Crystal, Space group, System, observed, Method, Remark, Result
hexagonal Na₃P, "P6₃/mmc, #194", cell parameters taken from Na₃As, -, DFT (PBEsol), -, lowest q = 0 optical phonon frequency ν_opt (minus sign if imaginary) 79.94 cm⁻¹
rock-salt VC, -, -, "shear modulus = 159 GPa, Young's modulus = 422 GPa", SCAN, -, DOS within ~0.2 eV of EF 0.538 states/eV per atom; mean magnitude of the group velocity on the Fermi surface 4.905 10⁵ m/s; GH 249.2 GPa; Young's modulus (Voigt–Reuss–Hill average) 599.6 GPa; second-order elastic constant C11 672.6 GPa; second-order elastic constant C12 168.9 GPa
Ti₂CSi, "R3̄m, #166", +0.75% equibiaxial strain in (101̄0), -, DFT (PBEsol), -, strain along the (101̄0) plane normal -0.494 %
Nb₃Hf₃CN₅, "P2/m, #10", -, -, PET-MAD-S 1.6 (machine-learned potential), -, "GH 111.8 GPa; Young's modulus (Voigt–Reuss–Hill average) 288.9 GPa; Voigt-Reuss-Hill Poisson ratio ν_VRH 0.293; speed of sound (longitudinal, polycrystalline) 5.912 km/s; vt (polycrystal) 3.201 km/s; Debye temperature from elastic constants 473.0 K"
RuCo3GeSi3, R3, -, -, PET-OMat-S (machine-learned potential), -, bulk modulus B0 196 GPa
EuSiSb₂, "P3m1, #156", -, -, SevenNet-l3i5 (machine-learned potential), doubtful: it relaxed to a cell whose proportions differ from the given one's by over 8%, "second-order elastic constant C44 3.36 GPa; Voigt-Reuss-Hill Poisson ratio ν_VRH 0.395; speed of sound (longitudinal, polycrystalline) 2.675 km/s; vt (polycrystal) 1.114 km/s; Debye temperature from elastic constants 115.2 K"
V₄MnCs₂O₁₃, "I4mm, #107", -, -, r2SCAN meta-GGA, -, magnetic moment per atom 0.15 μB per atom
SnSe₂, -, "freestanding sheet, cell parameters taken from ZrSe₂", -, PBE0@PBE, -, ionisation energy 6.63 eV